formula & case & theory & remark & adsorption energy before reaction (negative if bound) [eV] & reaction energy (from the separated reactants to the separated products) [eV] & reaction energy (from the separated reactants to the adsorbed products, before desorption) [eV] & desorption energy of the gaseous product [eV] \\
\hline
silicon (100)-(2×1) surface, dimer dangling bonds each saturated by one H & reaction Si-H* + SiH2I2 → Si-SiH2I* + HI (ligand exchange on a hydrogen-ended surface), periodic surface cell, 1.18 nm² & r2SCAN+rVV10 & not checked against measurements & -0.37 & 0.43 & 0.23 & 0.21 \\